Calculated properties

According to DD-PBE0 on HSE06 geometries, a Cr atom occupying a Si lattice site in β-trisilicon tetranitride (charge -2, spin 2, about Cs symmetry, nucleus: N with 2 Si at 1.65 to 1.66 Å and 1 Cr at 1.94 Å, 1.94 Å from the atom with the most spin) has a ¹⁴N Fermi contact hyperfine constant of -3.44 MHz, a ¹⁴N anisotropic hyperfine constant b (A∥ = a + 2b) of 0.15 MHz and a net spin within the atom's Voronoi cell of 0.041 electrons.

At the HSE06 level, N on Ga's site in wurtzite GaN [P63mc] (charge +1, spin 1/2, about C3v symmetry, nucleus: N with 3 Ga at 1.87 Å, 2.5 Å from the atom with the most spin) shows a ¹⁴N Fermi contact hyperfine constant of 31.1 MHz, a ¹⁴N anisotropic hyperfine constant b (A∥ = a + 2b) of 10.2 MHz, a ¹⁴N quadrupole coupling constant e²qQ/h of -0.69 MHz, an asymmetry of the EFG tensor of 0.00, a net spin within the atom's Voronoi cell of 0.203 electrons and a local s-channel spin population (PAW-sphere projection) of 0.013 electrons.